a shorted capacitor of polar (Pca21) Hf0.5Zr0.5O2 (001) between Ti-ended TiN(111) electrodes, 8 cation planes thick, ordered alloy, rock-salt TiN strained to fit the film, abrupt single-domain model, polarization counted from cubic fluorite, with Sc in place of all the outermost cations and 1/2 O removed for each outermost cation at its top interface, polarized away from the top interface, at the interface that the polarization points toward by r²SCAN+rVV10 (remark: not checked against measurements; the film became distorted at an interface; the film reconstructed here) -> areal density of Zr(film)–Ti(electrode) contacts 13.9 per nm², minimum d(Zr–Ti) across the interface (film Zr, electrode Ti) 2.90 Å, average Zr(film)–Ti(electrode) bond length 3.39 Å